DFT results

Compound & Space group & Functional & Result \\
\hline
monoclinic Fe$_{2}$ZnBa$_{2}$F$_{14}$ & Pc, #7 & r2SCAN+U & hole mass (at 3° from a) 12 m_e; hole mass (along b) 24 m_e; hole mass (at 3° from the normal to the ab plane) 45 m_e \\
orthorhombic NiK$_{2}$I$_{2}$Br$_{2}$ & Fmmm, #69 & r2SCAN+U+rVV10 & hole mass (along b) 0.52 m_e; hole mass (along c) 0.92 m_e \\
rhombohedral BiCaF$_{6}$ & R$\bar{3}$, #148 & DFT-r2SCAN & hole mass (in the ab plane) 39 m_e \\
triclinic Mn$_{3}$ZnO$_{10}$ & P$\bar{1}$, #2 & r2SCAN+U+rVV10 & hole mass (at 7° from b) 46 m_e \\
monoclinic Cs$_{2}$LiMnC$_{6}$N$_{6}$ & C2/m, #12 & DFT-r2SCAN & hole mass (along b) 3.5 m_e; hole mass (at 16° from the normal to the ab plane) 4.5 m_e; hole mass (at 16° from a) 9.7 m_e \\
RhAs2O6 & C2/m & DFT-r2SCAN & hole mass (at 16° from the normal to the ab plane) 2.5 m_e; hole mass (along b) 4.4 m_e; hole mass (at 16° from a) 11 m_e \\
orthorhombic NiTl$_{2}$I$_{2}$Cl$_{2}$ & Fmmm, #69 & r2SCAN+U+rVV10 & hole mass (along c) 0.27 m_e; hole mass (along a) 0.58 m_e; hole mass (along b) 4.5 m_e \\
CrV2O6 & P-1 & r2SCAN+U & hole mass (at 5° from [11−1]) 2.7 m_e; hole mass (at 15° from [1−1−1]) 9.1 m_e; hole mass (at 24° from [1−11]) 42 m_e \\